Computed values

Within PBEsol, the (11-20) Co$_{3}$Mo$_{2}$Si Laves phase surface (without spin polarization) is found to have a surface energy of 3.05 J/m2.
Within r2SCAN, the (111) surface of spinel Co3Se4 in Fd-3m is found to have a surface energy of 0.76 J/m2.
the (11-21) In$_{2}$MoO$_{6}$ surface in P321 was studied in r2SCAN+rVV10, where its surface energy equals 1.11 J/m2.
Within r2SCAN+rVV10, the (1-10) In$_{7}$NbSe$_{20}$ surface in P1 is found to have a surface energy of 0.15 J/m2.